First-principles data

SrIrZn2 intermetallic (R-3m)
functional: HSE03
DOS near EF (about ±0.2 eV): 0.473 states/eV per atom
average vF: 5.156 10⁵ m/s

PtSeTe (C2/m), Br substituting for Te, 1 in 12
functional: DFT-r2SCAN
remark: doubtful: it includes the strain energy of another functional's geometry
ΔE_sub: 0.14 eV

ZrMnZn4 (F-43m), neutral Mn vacancy, 24-atom cell
functional: HSE12
DOS near EF (about ±0.4 eV): 0.397 states/eV per atom
spin polarisation of the electronic states near the Fermi level: -21.06 %
largest single-site spin moment (m_max): 4.181 μ_B

MnCoPtNi (Pmmm), Al substituting for Pt, 1 in 8
functional: DFT-PBEsol
remark: doubtful: two programs disagree under PBEsol
net spin magnetisation per cell: 34.12 μ_B